DFT results

## LuPaO₄ [C2/m]
SCAN results
formation energy from the elements: -3.94 eV atom⁻¹

## KBa₅BiZn₃Ge₅O₂₁ [P2]
DFT (r2SCAN) results
formation energy from the elements: -2.17 eV atom⁻¹

## YZr5N8 [I-4]
DFT (r2SCAN) results
formation energy from the elements: -1.63 eV atom⁻¹

## K₃Bi₃HfS₈ [R3̄m]
r2SCAN+rVV10 results
formation energy from the elements: -1.09 eV atom⁻¹

## MgV₂O₆ (magnesium metavanadate) [P3̄]
r2SCANh results
formation energy from the elements: -2.65 eV atom⁻¹
measured: MgV2O6 (C2/m): formation enthalpy = -526.19 kcal/mol (298 K)

## Rb₂ThO₃ [C2/m]
r2SCAN+rVV10 results
formation energy from the elements: -2.79 eV atom⁻¹

## Rb₂SrTaO₃N [Pc]
r2SCAN+rVV10 results
formation energy from the elements: -2.19 eV atom⁻¹

## Li₃RaBa₂Y₂BiO₉ [C222₁]
DFT (r2SCAN) results
formation energy from the elements: -2.67 eV atom⁻¹